crystal, case, functional, remark, reaction entropy change ΔS at 298 K and a pressure of 1 bar [J/(mol K)], reaction zero-point energy change ΔE_ZPE [kJ mol⁻¹]
gas-phase ligand-exchange reaction TaBr5 + Zn(C2H5)2 → Ta(C2H5)Br4 + Zn(C2H5)Br, -, ωB97X-D3(BJ), -, 3.8, 2.7
gas-phase ligand-exchange reaction ZnCl2 + AlH3 → ZnHCl + AlH2Cl, -, ωB97X-D3(BJ), -, 16.2, 2.9
gas-phase reaction HfCl4 + cyclo[OSiH2OSiH2] → Hf(OSiH2OSiH2Cl)Cl3, second reactant: a molecular model of a siloxane ring of two Si; surface modeled: silica, ωB97X-D3(BJ), "the new group bends back onto the metal, which a surface may not allow", -135.3, 3.7
gas-phase reaction CoCp(CO) + SiF(OH)(OSiH3)2 → CoH(OSiF(OSiH3)2)Cp(CO), second reactant: a molecular model of a silanol beside a fluoride; surface modeled: silica, ωB97X-D3(BJ), "a species has a lower, rearranged form", -230.7, 5.2
gas-phase abstraction Ru(CH2CHCHCH2)(PhEt) + Cl → Ru(cyclo[C(CH2CH2)CHCHCHCHCH])(CH2CHCHCH2) + HCl, PhEt: ethylbenzene, ωB97X-D3(BJ), -, 26.7, -21.2
abstraction reaction ZnCl2 + H → ZnCl + HCl in the gas phase, -, ωB97X-D3(BJ), -, 42.4, 13.6
gas-phase reaction HF + Si(CH3)(OSiH3)3 → CH4 + SiF(OSiH3)3, second reactant: a molecular model of a methyl; surface modeled: a low-k organosilicate, ωB97X-D3(BJ), -, 2.1, 3.6
gas-phase reaction SiCl(CH3)3 + Si(OH)(OSiH3)3 → Si(CH3)3(OSi(OSiH3)3) + HCl, second reactant: a molecular model of a lone silanol; surface modeled: silica, ωB97X-D3(BJ), -, -45.1, -8.1